| compound | space group | method | enthalpy of mixing ΔH_mix from the Fmm2 end members Rb3TaS2Se2 and Cs3TaS2Se2 [meV/atom] |
|---|---|---|---|
| CsRb2TaS2Se2 | Fmm2 | DFT (LDA) | -7.228 |